gamma-CMo (under an applied pressure of 3 GPa) was studied in DFT-PBE, where its cell parameter a equals 2.908 Å, its c-axis length equals 2.821 Å, its density equals 8.678 g/cm³, its mean nearest-neighbour distance equals 2.193 Å, its minimum first-shell distance around Mo equals 2.193 Å and its largest Mo–ligand distance in the first coordination shell equals 2.193 Å. As measured, CMo (γ, hP2, P-6m2) at ambient pressure has a = 2.91 Å. As measured, CMo (γ, hexagonal, P-6m2) at ambient pressure has a density of 8.7 g/cm³.

orthorhombic HfNb₂O₉Pb₃ (Cmmm) (+2% uniaxial deformation along [010]) was studied in DFT-PBE, where its cell parameter a equals 5.743 Å, its b equals 17.78 Å, its c-axis length equals 4.094 Å, its density equals 8.978 g/cm³, its mean nearest-neighbour distance equals 2.209 Å and its minimum first-shell distance around Nb equals 2.026 Å.